Computed values

| Formula | Space group | Theory | Remark | Maximum zone-center phonon frequency (no LO-TO splitting) [cm-1] |
|---|---|---|---|---|
| BiNa2CsF6 | R3 | r²SCAN | without LO-TO splitting | 417 |